Al₂GaIr₆Zn₃ (Immm, No. 71) | optB88-vdW | density of states within about 0.4 eV of the Fermi level 0.296 states/eV per atom
silver indium ditelluride (C2/m, No. 12) | optB88-vdW | density of states within about 0.4 eV of the Fermi level 0.499 states/eV per atom
HfNb₂O₄ (I4₁/amd, No. 141) | DFT-LDA | density of states within about 0.4 eV of the Fermi level 0.315 states/eV per atom
ordered NiAl₀.₇₅In₁.₂₅ (P4̄3m, No. 215) | r²SCAN (remark: doubtful) | density of states within about 0.4 eV of the Fermi level 0.391 states/eV per atom
Au₄MnTi (Cmmm, No. 65) | HSE | density of states within about 0.4 eV of the Fermi level 0.286 states/eV per atom | spin polarisation near the Fermi level 12.93 % | largest spin moment on one atom 4.513 μB | energy of mixing from MnAu2 and TiAu2 in the I4/mmm structure -10.14 meV/atom
Ge₄Pb₇Si (P3m1, No. 156), lattice parameters set to Sn₇Ge₄Si values | r2SCAN+SOC | density of states within about 0.4 eV of the Fermi level 0.194 states/eV per atom
Pt4Te3SSe4 (Cm) | DFT-LDA | density of states within about 0.4 eV of the Fermi level 0.321 states/eV per atom
AlFe₂Mn₄Pb (I4/mmm, No. 139) | DFT-LDA (remark: doubtful: it relaxed to a cell whose proportions differ from the given one's by over 8%) | density of states within about 0.4 eV of the Fermi level 1.152 states/eV per atom | spin polarisation near the Fermi level 19.19 % | largest spin moment on one atom 1.788 μB | energy of mixing from Mn2FePb and Mn2FeAl in the P4/mmm structure 65.69 meV/atom